| Formula | Case | Theory | Remark | Energy of the transition state relative to the gas-phase reactant [eV] |
|---|---|---|---|---|
| the reaction HCOOH* → CHOH* + O* on Ru(10-15) precovered with 1.8 PhEt per nm² | 1.69 nm² cell, PhEt: ethylbenzene | rev-vdW-DF2 | this method missed its lab check on clean surfaces' barriers; any barrier to entering the layer is left out | -0.49 |